r2SCAN meta-GGA run on In1 O6 Pu1 Rb2 in Fm3̄m finished: net moment = 0.00 μB/atom
r2SCAN+rVV10 run on C6H14ClGdN10O7 in P-1 finished: other spins edge below the valence band top = 0.01 eV, other spins edge above the conduction band bottom = 0.17 eV
r2SCAN meta-GGA run on CrSnSe3 in R-3 finished: states at the Fermi level = 0.39 per eV per atom
r2SCAN meta-GGA run on KLaZnS3 in Pnma finished: volume = 24.3 Å³/atom
HSE06 hybrid DFT run on Ce1 Ge1 Ni1 in P6₃/mmc finished: sizes of the largest moments within atomic spheres (Ce) = 1.03 μB, sizes of the largest moments within atomic spheres (Ni) = 0.40 μB, sizes of the largest moments within atomic spheres (Ge) = 0.11 μB
HSE06 hybrid DFT run on Mn2 Se3 in R3̄m finished: theoretical gap of one spin = 2.12 eV
r2SCAN meta-GGA run on B1 Co4 Er1 in P6/mmm (remark: metallic, and in good metals electrons carry most of the heat) finished: bulk over shear modulus = 2.20, longitudinal sound speed = 5.41 km/s, transverse sound speed = 2.88 km/s, mean sound speed = 3.21 km/s, Debye temperature = 417 K, minimum lattice thermal conductivity = 1.2 W/(m K)
r2SCAN meta-GGA run on Al9 Ru2 Y3 in Immm finished: interband ε2 (3 eV) = 14, interband ε2 (5 eV) = 10
r2SCAN meta-GGA run on Sc4AuAlC2 in P-6m2 finished: states at the Fermi level per eV per atom of its element (Sc 3d) = 0.57, states at the Fermi level per eV per atom of its element (Au 5d) = 0.031, states at the Fermi level per eV per atom of its element (Al 3p) = 0.43, states at the Fermi level per eV per atom of its element (C 2p) = 0.064
r2SCAN meta-GGA run on Sr3LaSi8 in P-4m2 finished: energy of formation = -0.49 eV/atom
r2SCAN meta-GGA run on Al3 Cu2 Hf3 Pd1 in P6̄2m finished: unscreened plasma energy of free electrons = 2.90 eV, least unscreened plasma energy over polarisations = 2.08 eV, lowest plasmon = 16.26 eV, sunlight absorbed by an opaque piece = 45 %, daylight through a 10 nm film = 23 %, width of hyperbolic range = 0.00 eV
r2SCAN+U shifted to the HSE06 gap run on Ac1 Ce2 O8 U1 in Pmmm finished: refractive index at long wavelengths = 2.30, electronic permittivity = 5.31, refractive index at 589 nm = 2.49, birefringence at long wavelengths = 0.174, birefringence at 589 nm = 0.190, onset of direct absorption at 1 per μm = 2.25 eV